We ran DFT-r2SCAN on ZrAl3-type Pd3In (uniaxial [001] strain of +1%) and found that its average transverse strain is -0.433 %.

We ran DFT-r2SCAN on tetragonal AgGaSe2 [P-4m2, no. 115] (uniaxial [110] strain of +2.4%) and found that its average transverse strain is -0.977 %.

We ran DFT-PBEsol on rhombohedral Sc2InGaN4 [R3m, no. 160] (uniaxial [0001] strain of +1.6%) and found that its average transverse strain is -0.291 %.

We ran DFT-r2SCAN on BaSrTe2 [P4/mmm] (-2% uniaxial strain along [001]) and found that its average transverse strain is 0.240 %.

When tetragonal TiNbMoZn [P4mm, no. 99] (uniaxial [001] strain of -2%) is calculated with DFT-r2SCAN, the average transverse strain is 0.557 %.

When rutile SnO2 (uniaxial [110] strain of -3%) is calculated with DFT-r2SCAN, the average transverse strain is 0.464 %.

We ran DFT-r2SCAN on trigonal Mg3Sb2 (uniaxial [0001] strain of +0.5%) and found that its average transverse strain is -0.086 %.

We ran DFT-r2SCAN on tetragonal B2NP [P-4m2, no. 115] (uniaxial [001] strain of +1%) and found that its average transverse strain is -0.192 %.

We ran DFT-r2SCAN on V2Ru3Zn [P4/mmm] (-0.8% uniaxial strain along [001]) and found that its average transverse strain is 0.231 %.

We ran DFT-r2SCAN on CuO [P42/mmc] (-1.2% uniaxial strain along [001]) and found that its average transverse strain is 0.538 %.

When CdI2-type VI2 [P-3m1, no. 164] (uniaxial [1-100] strain of -1.5%) is calculated with HSE06+D3, the average transverse strain is 0.332 %.

We ran r²SCAN+D3(BJ) on 1T-SnSSe (uniaxial [11-20] strain of +2%) and found that its average transverse strain is -0.559 %.